When AgTaMoS4 (space group P2/m) is calculated with r2SCAN+rVV10, the shear modulus is 34 GPa and the tensile modulus is 88 GPa.

When the (310) surface of ZrTi4N5 (space group I4/m) is calculated with r²SCAN, the workfunction is 2.57 eV.

When BiO₂Rb (space group C2/c, No. 15) is calculated with G0W0 with spin-orbit coupling, the computed VBM–CBM gap is 3.74 eV.

When the Cu₂HfI₆(100) surface (space group Pc, No. 7) is calculated with r2SCAN+rVV10, the surface energy per unit area is 0.10 J/m².

When BaCo₂Si₂ (space group P2₁/c, No. 14) is calculated with r²SCAN, the magnetization M is 0.00 μ_B/atom.

We ran r²SCAN on the Ni₂RhSb₃Y₃(116) surface (space group I-4m2, No. 119) (no spin) and found that its workfunction is 3.67 eV.

When Ba4Pt2Bi (space group I-42d) is calculated with r2SCAN+rVV10, the E_form is -0.85 eV atom⁻¹.

We ran r²SCAN on the (01-12) surface of NiHf(BO3)2 (space group R-3) and found that its non-dissociative H₂ adsorption energy with the r2SCAN functional is -0.17 eV.